Computed values

diamond cubic Si, interstitial oxygen next to substitutional nitrogen, charge 0, spin 1/2, about C1 symmetry, nucleus: Si with 4 Si at 2.35 to 2.36 Å, 3.74 Å from the atom with the most spin; r2SCAN on HSE06 geometries; net spin within the atom's Voronoi cell 0.036 electrons